PET-OMAD-S (machine-learned potential) run on (110) MgW4Ir5 surface (space group P4/mmm), thickness t = 7.9 Å finished: surface energy γ = 3.2 J m⁻²